{"formula": "Sc₅RuAu₄", "sg": "P4/mmm", "xc": "HSE06", "electronic density of states near the Fermi level (within about 0.2 eV) [states/eV per atom]": 0.455}
{"formula": "PbSnSTe", "sg": "P1", "xc": "B1WC", "remark": "doubtful", "theoretical maximum bandgap in the neighbourhood of the Fermi energy [eV]": 0.610, "theoretical occupied-unoccupied gap [eV]": 0.610}
{"formula": "Pd₄BiAs₃", "sg": "Imm2", "case": "(100) facet, 9.7 Å film", "xc": "r²SCAN+SOC", "electronic density of states near the Fermi level (within about 0.2 eV) [states/eV per atom]": 0.355}
{"formula": "alpha-Sr₂VO₄", "case": "(100) facet, 9.4 Å film", "xc": "HSE12s", "E_vac − EF [eV]": 3.32}
{"formula": "Mn2SbVO6", "sg": "P21/c", "case": "(010) surface, 5.4 Å film", "xc": "GGA-PBEsol", "remark": "not the ground state", "valence band maximum below the vacuum level [eV]": 5.23}
{"formula": "BaAu₃Si", "sg": "I4mm", "xc": "r²SCAN", "lattice parameter a [Å]": 4.702, "unit cell dimension c [Å]": 10.23}
{"formula": "CaIrO3", "sg": "Cmcm", "case": "(110) surface, 9.0 Å film", "xc": "BLYP", "E_vac − EF [eV]": 4.34}
{"formula": "HfTiN₂", "sg": "P6₃/mmc", "case": "(112̄0) facet, 6.1 Å film", "xc": "r²SCAN+SOC", "remark": "doubtful: it includes the strain energy of another functional's geometry", "E_surf [J m-2]": 2.71}
{"formula": "Hf₃PtSe₈", "sg": "P3̄m1", "case": "neutral native Hf interstitial (Hfᵢ), 36-atom cell", "xc": "BEEF-vdW", "theoretical occupied-unoccupied gap [eV]": 0.000}
{"formula": "V₂Ir₉Zn", "sg": "P4/mmm", "case": "Ti at the vanadium position (Ti_V), 1 in 8", "xc": "PET-OMat-S (machine-learned potential)", "substitutional energy [eV]": -0.77}
{"formula": "PdNiAuIn2", "sg": "P3m1", "case": "neutral Au-on-Ni antisite (next to 1 Au, 7 In and 3 Ni), 30-atom cell, from the pure elements", "xc": "GGA-PBEsol", "E_f [eV]": -0.15}
{"formula": "Pb₂O₃", "sg": "R3̄", "xc": "DD-RSH-CAM+SOC", "theoretical maximum bandgap in the neighbourhood of the Fermi energy [eV]": 2.370, "theoretical occupied-unoccupied gap [eV]": 2.370}
{"formula": "Ag₂PbMnCl₆", "sg": "R3̄", "case": "neutral missing Ag atom (v_Ag), 30-atom cell", "xc": "PBE0", "theoretical maximum bandgap in the neighbourhood of the Fermi energy [eV]": 4.015, "total magnetization of the cell [Bohr magnetons]": 14, "maximum atom-resolved spin moment [Bohr magnetons]": 4.558}
{"formula": "Ba₂Al", "sg": "P6̄2m", "case": "Sn at the Al position (Sn_Al) (3-fold site), 11.1% Sn", "xc": "r²SCAN", "electronic density of states near the Fermi level (within about 0.4 eV) [states/eV per atom]": 1.100}
{"formula": "Pd4SnPb", "sg": "Pmn21", "xc": "GGA-PBEsol", "volume [Å³ per atom]": 17.0}
{"formula": "TaCo₃", "sg": "I4/mmm", "case": "W at the Ta position (W_Ta), 1 in 8", "xc": "r²SCAN", "electronic density of states near the Fermi level (within about 0.4 eV) [states/eV per atom]": 0.878, "degree of spin polarisation around EF [%]": -61.89, "total magnetization of the cell [Bohr magnetons]": 22.31, "maximum atom-resolved spin moment [Bohr magnetons]": 1.317}
{"formula": "Ca₄MgAu", "sg": "F4̄3m", "case": "Cu at the Mg position (Cu_Mg), 1 in 4", "xc": "BEEF-vdW", "electronic density of states near the Fermi level (within about 0.4 eV) [states/eV per atom]": 0.926}
{"formula": "Pb2MgGeSe2S2", "sg": "C2", "xc": "PET-OMat-S (machine-learned potential)", "ΔHf [eV atom⁻¹]": -0.61}
{"formula": "ScTiPd₂", "sg": "P4/mmm", "case": "(110) facet, 4.5 Å film", "xc": "r²SCAN", "mean nearest-neighbour distance [Å]": 2.579, "film thickness (nucleus to nucleus) [Å]": 2.375, "shortest interatomic distance [Å]": 2.520}
{"formula": "TaFeB", "sg": "P6̄2m", "case": "(101̄0) facet, 10.2 Å film", "xc": "GGA-PBEsol", "mean nearest-neighbour distance [Å]": 2.215, "film thickness (nucleus to nucleus) [Å]": 9.148, "shortest interatomic distance [Å]": 2.104}
{"formula": "HfZr₂TaN₄", "sg": "P3m1", "case": "neutral missing Zr atom (v_Zr) (site 1 of 2), 32-atom cell, from the pure elements", "xc": "r²SCAN", "E_f [eV]": 2.62}
{"formula": "K₂MnHgCl₆", "sg": "P1̄", "xc": "HSE06", "remark": "not the ground state; doubtful", "hole effective mass mh* harmonically averaged over directions [m0]": 0.811}
{"formula": "LiCdBO3", "sg": "P-1", "case": "(110) surface, 8.8 Å film", "xc": "GGA-PBEsol", "theoretical energy band gap [eV]": 2.37}
{"formula": "TiPt₂Zn₂", "sg": "C2/m", "case": "(001) facet, 8.8 Å film", "xc": "GGA-PBEsol", "E_vac − EF [eV]": 4.72}
{"formula": "MgCu2O3", "sg": "Pmmn", "case": "N substituting for O (4-fold site), 1 in 24", "xc": "HISS", "electronic density of states near the Fermi level (within about 0.4 eV) [states/eV per atom]": 0.177}
{"formula": "W₂Mo₂Se₃Te₅", "sg": "P3m1", "case": "neutral missing Se atom (v_Se) (site 3 of 3), 36-atom cell", "xc": "r²SCAN+rVV10", "theoretical maximum bandgap in the neighbourhood of the Fermi energy [eV]": 0.397, "theoretical occupied-unoccupied gap [eV]": 0.397}
{"formula": "LiLa₂FeO₆", "sg": "R3̄", "case": "Hf at the La position (Hf_La), 1 in 8", "xc": "GGA-PBEsol", "remark": "not the ground state", "substitutional energy [eV]": 0.31}
{"formula": "double perovskite La₂CoPtO₆", "case": "neutral missing O atom (v_O) (site 2 of 3), 40-atom cell", "xc": "HSE06", "theoretical maximum bandgap in the neighbourhood of the Fermi energy [eV]": 2.748, "theoretical occupied-unoccupied gap [eV]": 2.748, "total magnetization of the cell [Bohr magnetons]": 12, "maximum atom-resolved spin moment [Bohr magnetons]": 2.644}
{"formula": "Ca2SeTe", "sg": "P4/mmm", "xc": "rev-vdW-DF2", "theoretical maximum bandgap in the neighbourhood of the Fermi energy [eV]": 1.692, "theoretical occupied-unoccupied gap [eV]": 1.692}
{"formula": "Pb₅S₃SeTe", "sg": "Imm2", "xc": "MACE-MPA-0 (machine-learned potential)", "volume [Å³ per atom]": 29.5}
{"formula": "YPtAg", "sg": "Cmcm", "case": "(010) surface, 14.3 Å film", "xc": "HSE06", "E_vac − EF [eV]": 2.66}
{"formula": "Ag₂CdSnSe₄", "sg": "Pm", "case": "neutral Cd on the Sn site (Cd_Sn), 32-atom cell", "xc": "HSE06", "theoretical maximum bandgap in the neighbourhood of the Fermi energy [eV]": 0.244, "theoretical occupied-unoccupied gap [eV]": 0.000}